At the CCSD(T)//PBE0-D3(BJ) level, the gas-phase reaction PEt3 → PHEt2 + C2H4 (remark: not checked against measurements) shows a ΔH‡ (298 K), one step of 302.6 kJ/mol.

According to HSE, an O vacancy with added H near the interface of Al2O3 on GaN(0001) (Ga-face (0001) GaN/a-Al<sub>2</sub>O<sub>3</sub> interface 1, 0.8 Å into the Al<sub>2</sub>O<sub>3</sub>) (remark: one site in one model; not checked against measurements) has an energy gain on capture of a free H atom (positive if bound) without change of the charge state +1 of 3.56 eV and a BE w.r.t. free H atom (positive = bound, E<sub>F</sub> at GaN CB edge) of 2.17 eV.

According to r²SCAN, a free-standing 0.65 nm diameter [110] nanowire of TaP (I41md) (10 atoms per repeat, as Ta5P5) (remark: this method missed its lab check on elements' work functions; partly reconstructed from the ideal cut) has a WF of 4.40 eV.

At the PBE0-D3(BJ)//ωB97X-D3(BJ) level, the gas-phase electron-impact dissociative ionization e + InCl<sub>2</sub>I → InCl<sub>2</sub>⁺ + I + 2e (remark: not checked against measurements) shows a thermochemical reaction threshold ΔE(0 K) of 10.74 eV.